Calculated properties

r²SCAN + one-dimensional multiphonon theory with HSE06 coupling gives Au_{Ga} in GaAs (total spin moment of 1 μB in the -1 charge state and 0 μB in the -2 charge state) (remark: other routes probably dominate; such values missed their lab check badly, and real capture can be far faster) a direct nonradiative multiphonon electron capture cross section at T = 300 K, initial charge state -1 of 2.2e-18 cm².
r²SCAN+rVV10 gives the reaction Si-CH3 + H2S → Si-SH + CH4 of one molecule with one Si-CH3 bond in amorphous carbon-doped silicon oxide (SiCOH) with a methyl/Si molar ratio of one third (represented by Si30C10O55H30) (at a typical Si–C linkage of 1.84 Å, target Si bonded to 3 O and 1 C, leaving C to 3 H and 1 Si, with Si–C–X angles of 107°, 113° and 114°) (remark: barely checked against measurements; the glass is a bond-switching model; probably about 0.2 eV too low, to judge by coupled cluster on molecules) an E(TS) − E(free molecule) − E(empty glass) of 2.25 eV and an Ea (from the molecule's lowest state next to the bond) of 2.67 eV.
r²SCAN+rVV10 gives a C atom (in C4H10Ga; bonded to 3 H and C; one of 2 alike) of reacted GaEt3 (split into C4H10Ga (on Al) and C2H5 (on Al)) on pristine aluminum (111) substrate (surface coverage 0.91 nm⁻²) (remark: other products may be lower) a C–H bond length of 1.09 Å, a bond distance R(C–C) of 1.53 Å and a height h above the top non-H atom of the adsorbate-free slab of 4.0 Å.
LAK on r²SCAN geometries gives a Ga atom (bonded to 5 O; 3.61 Å from the defect) at interstitial H (charge -1; as H on metal; nearest metals Ga at 1.7 Å, Ga at 1.8 Å, Zn at 2.7 Å, Zn at 3.0 Å and Ga at 3.1 Å) in amorphous Ga-Zn oxide (Ga:Zn = 2:1) (remark: such values missed their lab check; a learned potential made the glass; usually not the lowest form at this charge) a ⁷¹Ga QCC (C_Q) of 25.4 MHz.
DFT-r2SCAN predicts that an O atom (bonded to 3 In and 1 Ga; 3.80 Å from the defect) at interstitial H (charge +1; as a hydroxyl; nearest metals In at 2.4 Å, Zn at 2.6 Å, In at 2.6 Å, In at 2.9 Å and Ga at 3.0 Å) in amorphous In-Ga-Zn oxide (In:Ga:Zn = 3:1:1) (remark: such values missed their lab check; a learned potential made the glass) has a nuclear quadrupole coupling constant C_Q of ¹⁷O of -2.64 MHz and a η (EFG) of 0.31.
r²SCAN-D4/SMD//B3LYP-D4 predicts that the oxidative attack of H2O2 on the Ge–Ge bond of the SiGe model cluster GeH(GeH3)(SiH3)-GeH3 in aqueous solution (oxidation by a one-step mechanism, 1 mol dm⁻³ etchant, 3 explicit water molecules added) (remark: this method missed its lab check; the change with temperature is unreliable; another saddle is lower in this method; ωB97M-V's barriers for Ge and SiGe are far above those from measured etch rates) has a log10(k_Eyring/s⁻¹) per bond at 80 °C with 1 mol/L etchant of -8.9.
harmonic transition-state theory on optB88-vdW//rev-vdW-DF2 gives H2O* → OH* + H* on Rh(111) at an hfac precoverage of 1.3 nm⁻² (1.57 nm² cell, hfac: hexafluoroacetylacetonate) (remark: the same calculation in rev-vdW-DF2 missed its lab check on clean surfaces' barriers; any barrier to entering the layer is left out) a decadic logarithm of the reactive sticking coefficient at 300 °C in the absence of blocking by the layer of -3.9.
DFT-r2SCAN predicts that a Ga atom (bonded to 3 O; to 4 O without the defect; 2.37 Å from the defect) at an O vacancy (charge 0; the missing O was bonded to 1 In and 2 Ga; nearest metals Ga at 1.6 Å, In at 1.9 Å, Ga at 2.4 Å, Zn at 2.8 Å and In at 3.6 Å) in amorphous phase of In-Ga-Zn-O with 1:2:1 cation stoichiometry (remark: such values missed their lab check; a learned potential made the glass) has a ⁷¹Ga QCC (C_Q) of 64.3 MHz and a η (EFG) of 0.16.
DFT-r2SCAN gives Si on In's site at the In core of the perfect 60° dislocation in InP [#216] (Burgers vector 1/2⟨110⟩, line along ⟨110⟩, glide plane (111), core structure: glide set, with a 5/7 ring and a single period, one defect per 16.7 Å of line) a distance between silicon and its closest atom in the bulk, charge +1 of 2.31 Å and a net charge on the silicon atom from Löwdin population analysis, for the bulk defect with total charge +1 of 0.48 e.
DFT-r2SCAN gives Cl substituting for Si at the coincidence interface of tetragonal MoSi2(110) with Ru(0001) (substituting for Si 1.3 Å from the interface plane, one solute atom per 1.24 nm², matched at 7:19 surface cells, rotated by 4.2°, Ru strained by 1.6% and 1.3%) (remark: not checked against measurements; an idealized interface, with no sites tried inside the Ru) an impurity segregation energy with respect to a substitutional lattice site in bulk MoSi2 (negative if bound) of -1.73 eV.
DFT-r2SCAN predicts that the recoil ejection of Zn from the surface of bare wurtzite ZnO(10-10) (kick 50° from the outward normal at a random open azimuth to the Zn atom with 3 Zn-O bonds to the surface, 0.34 Å below the highest atom, 1.34 nm² cell at 0 K) (remark: not checked against measurements) has an unrelaxed removal energy of neutral Zn (all atoms fixed) of 6.45 eV.
RPBE-D3//r²SCAN+rVV10 predicts that adsorbed WF6 on β-Si3N4(0001) terminated with 6.0 Cl plus 6.0 NH per nm² (coverage 0.67 per nm², reacted: split into WF5Cl (with Cl from the surface, unbound) and F (on Si), 1 W-F bond opened) (remark: not checked against measurements; other products may be lower) has an adsorption energy with surface reaction, referenced to the gas-phase molecule (exothermic negative) of -0.53 eV.
r²SCAN+rVV10 predicts that the band of the Si-N stretch of N bonded to two C and Si (mixed with the N-C stretch of CH3 bonded to N; N-C stretch of CH2 bonded to C and N; one mode per cell) at the reacting site after the step Si-H* + Hf(NEtMe)4 → Si-NEtMe* + HfH(NEtMe)3 on H-passivated Si(100)-2×1 surface made up of H–Si–Si–H dimers (cell area 1.2 nm²) (remark: the product may have lower forms) has an average length of the stretching bonds of 1.731 Å, a longitudinal interatomic force constant (Cartesian IFC) of the bond of 20.1 eV/Å² and a weight of the assigned motion in the band of 44 %.
transition-state theory with Eckart tunneling on ωB97M-V//ωB97X-D3(BJ) predicts that the gas-phase silylation Ir(acac)(cod) + SiH2Cl2 → Ir(SiHCl2)(cod) + Hacac (Hacac: acetylacetone (enol), acac: acetylacetonate, cod: 1,5-cyclooctadiene) (remark: not checked against measurements) has a log10 of the ratio of reaction rate to collision rate at 100 °C in the high-pressure limit of -12.9, a log10 of the ratio of reaction rate to collision rate at 200 °C in the high-pressure limit of -10.4, a log10 of the ratio of reaction rate to collision rate at 300 °C in the high-pressure limit of -9.5 and a log10 of the ratio of reaction rate to collision rate at 400 °C in the high-pressure limit of -8.9.
HSE06//r²SCAN+rVV10 gives the removal of one surface atom as SiCl4(g) on 4H-SiC(0001) (top Si atoms each bonded to one H) after replacing 9.2 H/nm² with Cl (0.98 nm² surface cell) (remark: not checked against measurements; a rebuilt layer, which a real surface needn't reach; an upper bound; on the hexagonally stacked one of this polytype's two terraces) an energy required for removal at the least strongly held site found, any ligands being taken from the surface of 6.39 eV.
PBEsol on r²SCAN geometries gives dissolved In in Mo2C [#60] (element-rich limits at μi = μi(pure element) or where a vacancy formation energy reaches zero, other compounds neglected) (remark: the same calculation in r2SCAN missed its lab check) a Q (V_Mo mechanism, equilibrium, Mo-rich, from the most stable site) of 5.50 eV and a C-rich equilibrium activation enthalpy of diffusion via V_Mo, with its most stable site as the zero of energy of 5.20 eV.
rev-vdW-DF2//r²SCAN+rVV10 predicts that the reaction Zn(OH)* + Cl* → Zn vacancy + ZnCl(OH)(g) at a top Zn atom (originally bonded to 4 Cl) on δ-ZnCl2(100) (1.82 nm² cell) (remark: not checked against measurements) has an energy cost of releasing the etch product from the surface into the gas phase of 2.71 eV.
transition-state theory on RPBE with r²SCAN+rVV10's prefactor gives a single Ir adatom on Ag(111) under 1.5% of biaxial compression (remark: not checked against measurements; functionals disagree on its spin; only a scale, as the barrier is under 3 kT) a per-path rate constant for hopping in the lowest-barrier direction at 25 °C of 1.1e+11 s⁻¹, a per-path rate constant for hopping in the lowest-barrier direction at 100 °C of 1.9e+11 s⁻¹, a per-path rate constant for hopping in the lowest-barrier direction at 250 °C of 3.6e+11 s⁻¹ and a per-path rate constant for hopping in the lowest-barrier direction at 400 °C of 5e+11 s⁻¹.
PBEsol on r²SCAN geometries predicts that Co_{Al} in NbAl3 [#139] (most favorable crystallographically distinct site, rich conditions limited only by the pure elements or spontaneous vacancies, no other intermetallics or compounds included) (remark: not checked against measurements) has a defect formation energy of dissolved Co, Nb-rich chemical potentials, bulk Co reference of 0.58 eV and a defect formation energy of dissolved Co, Al-rich chemical potentials, bulk Co reference of 1.15 eV.
rev-vdW-DF2 predicts that the band of the symmetric Al-C stretch of CH3 bonded to Al (one mode per cell) at the reacting site after the step Hf-O-H* + AlMe3 → Hf-O-AlMe2* + CH4 (earlier: HfCl4 binds at O-H and loses Cl as HCl, then H2O replaces the grafted group's Cl with OH, releasing HCl (three times)) on α-cristobalite SiO2(101) with 4.9 single silanols per nm² (1.6 nm² cell) (remark: such values missed their lab check in r2SCAN+rVV10; the product may have lower forms) has a wave number (harmonic) of 549 1/cm.
r²SCAN+rVV10 gives a shorted capacitor of wurtzite Al0.86B0.14N (0001) between Ta(111) electrodes (8 cation planes thick, ordered alloy with zigzag chains of the rarer cation, bcc Ta strained to fit the film, single domain) (remark: not checked against measurements; an electrode reconstructed; an interface reacted) a zero-field OOP polarization of the mid-film geometry (layered-hexagonal ref.) of 137.7 μC/cm², an electric displacement field at the center of the film of 136.8 μC/cm² and a mid-film strain along the film normal, referenced to bulk with identical in-plane lattice constants of 0.0 %.
DFT-HSE06 gives a Si vacancy with added H near the interface of SiO2 on Si0.75Ge0.25(001) strained to Si (at a depth of 0.9 Å in the Si0.75Ge0.25 from interface 1) (remark: one site in one model; the defect moves or rebonds away from this site; includes a wider rearrangement of the stack; the passivant doesn't stay bonded at the defect; not checked against measurements) a passivation reaction energy relative to H2 molecules, with the Fermi level at Si0.75Ge0.25 midgap (negative if exothermic) of -0.71 eV.
optB86b-vdW on r²SCAN geometries gives Ge_{Si} in TiSi [#62] (element-rich limits at μi = μi(pure element) or where a vacancy formation energy reaches zero, other compounds neglected) (remark: not checked against measurements) a defect formation energy of dissolved Ge, Ti-rich chemical potentials, bulk Ge reference of -1.19 eV and a defect formation energy of dissolved Ge, Si-rich chemical potentials, bulk Ge reference of 0.36 eV.
ωB97M-V/SMD//B3LYP-D4 with 12 explicit outer waters and a learned potential's vibrations predicts that the aqueous conversion of [Hf(C4H4O4)(OH)2(H2O)2] (octahedral, singlet, ligand bound by 2 carboxyl O) to [Hf(C4H5O4)(OH)3(H2O)2] (octahedral, singlet, ligand bound by 1 carboxyl O, protonated at carboxyl O) (balanced by liquid water; ligand, in any protonation state: succinate) (remark: not checked against measurements; unsure by about 10 kJ/mol) has a change in standard Gibbs free energy at 25 °C of 25.0 kJ mol⁻¹.